Simulation summary

According to PET-MAD-S 1.6 (machine-learned potential), a neutral Cr monovacancy (8-fold site) in Mo4Cr5 [I4/mmm] (27-atom supercell, Mo-rich conditions) has an energy of formation of 2.99 eV.